Computed values

formula	space group	system	functional	remark	result
polar o-phase (Pca21) ZrO2 (100) film with 6 layers of metal ions and vacuum on both sides	-	polar axis c, 1×2 cell, bare, doped with 1 Al for Zr and 1 F for O per 51 Å² cell, dopants in the second cation layer	PBEsol on r2SCAN+rVV10 geometries	not checked against measurements	solution energy (taking up corundum and HF and giving off monoclinic ZrO2 and H2O) -0.668 eV per Al; change on doping in the vacuum-level step (face near the dopants minus far face) 0.29 eV
InGaZnO4 (R3m) with Sn on 25% of the Zn sites (3.1×10²¹ cm⁻³)	-	crystal with Ga and Zn in separate layers, periodic array of neutral dopants, at the undoped r2SCAN lattice, site symmetry m, no spin-orbit coupling	TASK on r2SCAN geometries	not checked against measurements; the host is distorted throughout the cell; another form is close in energy, and other methods may prefer it; the conduction band edge is ill-defined	shift on doping of the lowest level into which the conduction band edge splits -1.258 eV; spectral weight of the lowest level into which the conduction band edge splits 60 %; shift on doping of the second-lowest level into which the conduction band edge splits 1.237 eV; spectral weight of the second-lowest level into which the conduction band edge splits 36 %
As substituting for Si at the metastable form of the coincidence interface of Si-terminated NiSi2(111) with N-terminated TiN(111)	-	substituting for Si 1.9 Å from the interface plane, one solute atom per 0.88 nm², matched at 7:12 surface cells, rotated by 10.9°, TiN strained by -2.8% and -2.8%	r²SCAN	not checked against measurements; an idealized interface, with no sites tried inside the TiN; the clean interface may be only metastable	segregation energy from a substitutional site in bulk NiSi2 (negative if bound) -0.33 eV
Ni(111) (clean surface)	-	ordered monolayer of the thiol C11H25NS (R-SH → RS* + ½ H2, R = 11-aminoundecyl), 4.81 molecules per nm², 1 per cell	BEEF-vdW on rev-vdW-DF2 geometries	not checked against measurements; uncertain by about 0.2 μB	change in the ferromagnetic slab's spin moment on coating -0.4 μB per molecule
CH3C(O)CHC(CH2)O* scission to CH3C(O)CHCCH2* + O* on Si-terminated PtSi (011) (axis convention b < a < c) precovered by 15.8 Si nm⁻²	-	1.58 nm² cell	harmonic transition-state theory on r2SCAN+rVV10//rev-vdW-DF2	the same calculation in rev-vdW-DF2 missed its lab check on clean surfaces' barriers; the surface itself rearranges; the layer rearranges into a higher form than its reference, and a lower one may exist; the search may have missed a lower arrangement of the layer; the barrier may be too low, as DFT didn't follow the whole path	log10 of the forward rate constant in s⁻¹ (200 °C) 6.4; log10 of the forward rate constant in s⁻¹ (300 °C) 7.7; log10 of the forward rate constant in s⁻¹ (400 °C) 8.6; log10 of the backward rate constant in s⁻¹ (300 °C, per site at unit coverages) -0.4
aluminum nitride	-	Sr at the Al position, charge 0, spin 1/2, about Cs symmetry, nucleus: N with 3 Al at 1.90 to 1.93 Å and 1 Sr at 2.28 Å, with the most spin	r2SCAN on HSE06 geometries	in a test radical the isotropic part was over 25% off the all-electron value	isotropic ¹⁴N hyperfine coupling a 43.3 MHz; axial ¹⁴N hyperfine coupling b (A∥ = a + 2b) 33.8 MHz
hafnium oxide	Pca2_1, orthorhombic	Sc-Al pair (Sc_{Hf}–Al_{Hf}), charge -1, spin 1/2, about C1 symmetry, nucleus: Hf with 7 O at 2.05 to 2.25 Å, 3.61 Å from the atom with the most spin	PBEsol on HSE06 geometries	this charge is never the stable one; the electron may be partly the host's own	net spin on the atom (in its Voronoi cell) 0.000 electrons
indium gallium oxide (amorphous, 1 In per 1 Ga)	-	O atom (neighbours Ga at 1.83 Å (which has 3 O), In at 2.10 Å (6 O), In at 2.45 Å (6 O); 2.99 Å from the defect) at an O vacancy (charge +1; the missing O was bonded to 1 In and 2 Ga; nearest metals Ga at 1.6 Å, In at 2.1 Å, Ga at 2.8 Å, In at 3.4 Å and Ga at 3.5 Å)	HSE06 on r2SCAN geometries	a learned potential made the glass	net s spin on the atom (in its PAW sphere) 0.004 electrons; net p spin on the atom (in its PAW sphere) 0.078 electrons